| compound | system | method | remark | core-level O 1s binding-energy shift (relative to its element's mean in the defect-free film) [eV] |
|---|---|---|---|---|
| amorphous indium gallium zinc oxide with an atomic ratio of In:Ga:Zn = 4:1:1 | O atom (neighbours Ga at 1.86 Å (which has 4 O), Zn at 2.03 Å (4 O), Zn at 2.07 Å (4 O), In at 2.30 Å (4 O); 2.62 Å from the defect) at an O vacancy (charge 0; the missing O was bonded to 1 In, 1 Ga and 2 Zn; nearest metals Ga at 1.6 Å, In at 1.7 Å, Zn at 2.4 Å, Zn at 2.5 Å and Zn at 3.5 Å) | LAK ΔSCF on r2SCAN geometries | not checked against measurements; a learned potential made the glass | 0.42 |